formula	space group	theory	density of states N(E) averaged over approximately EF ± 0.2 eV [states/eV per atom]
Nb2ZrCN2	P-3m1	TM	0.401